DFT results

According to r²SCAN, substitutional tungsten (W_In) with additional hydrogen near the a-Al2O3/a-In3GaZn2O8 heterointerface (2.5 Å into the amorphous In3GaZn2O8 from interface 1) (remark: one site in one model; one charge is only metastable; the glass itself may hold the carrier; includes a wider rearrangement of the stack; its depth differs with its charge; the same calculation in HSE06 missed its lab check) has a (+4/+2) charge transition level above the a-In3GaZn2O8 VBM of 1.95 eV. According to TASK, near-interfacial O_i defect in an a-HfO2/a-In3GaZn2O8 stack (1.8 Å into the amorphous In3GaZn2O8 from interface 1, bonded to 1 Hf + 1 In + 1 O at charge +2, bonded to 2 Hf + 1 Zn at charge -2) (remark: one site in one model; the glass itself may hold the carrier; its depth differs with its charge; the same calculation in HSE06 missed its lab check) has a (0/-2) charge transition level above the a-In3GaZn2O8 VBM of 0.45 eV.